- Mo monomer on Cu(100) with a quarter of the first-layer atoms replaced by Pd: r²SCAN+rVV10 (remark: the added element's arrangement is assumed) distance to the nearest Cu atom (at its lowest site) 2.59 Å, height above the clean surface's outermost atom (at its lowest site) 1.81 Å, Bader charge (at its lowest site) 0.45 e, magnitude of its Hirshfeld spin moment (at its lowest site) 3.97 μB